When phosphorus at the sulfur position (P_S) (site 1 of 2) in monoclinic In3Ga3S2Te4 (Cm) (site fraction 1/6) is calculated with rVV10, the computed largest eigenvalue gap in the neighborhood of the Fermi level is 0.261 eV and the computed HOMO-LUMO energy gap ΔEHL is 0.000 eV.

We ran r²SCAN on the (010) face of triclinic ordered Zr0.5Ti0.5Si2 (P-1) (film 10.0 angstroms in thickness) and found that its work function Φ is 3.9 eV.

When the (11-20) face of hexagonal MoAs (P-6m2) (film 5.0 angstroms in thickness) is calculated with r²SCAN, the mean nearest-neighbour (NN) spacing is 2.459 angstrom, the vertical distance between the film's topmost and bottommost nuclei is 3.977 angstrom and the shortest interatomic distance d_min is 2.303 angstrom.

We ran HISS+SOC on the (100) face of tetragonal ordered Cd0.2Zn0.8Te (I-4) (film 4.9 angstroms in thickness) and found that its electron affinity is 3.2 eV.

We ran r²SCAN on tetragonal ordered CsBa0.5Sr0.5TeF (P4mm) and found that its largest normal-mode wavenumber at the simulation cell's Brillouin-zone center is 236.5 cm^-1.

We ran GGA-PBEsol on cubic MgPtPdGe (F-43m) and found that its computed E_gap is 0.0 eV.

When the (100) face of perovskite SrHfS3 (film 14.1 angstroms in thickness) is calculated with PET-OMat-S+D3(BJ) (machine-learned potential), the surface formation energy is 0.8 J m-2.

When the (010) face of monoclinic La2Ni2Ga (C2/c) (film 5.5 angstroms in thickness) is calculated with HSE, the computed E_gap is 0.0 eV.

When the (11-20) face of rhombohedral BaVF6 (R-3) (film 7.4 angstroms in thickness) is calculated with r²SCAN, the net magnetization is 0.1 Bohr magnetons per atom.

When Sc2Te3 (Fddd) is calculated with PET-OMAD-S (machine-learned potential), the ΔEf is -1.2 eV per atom.

When Ca3SnGe5P6 (Cm) is calculated with r2SCAN+rVV10, the cell volume per atom is 21 Å³/atom.

When orthorhombic YNiIn2 (Cmcm) is calculated with LDA, the computed E_gap is 0.0 eV.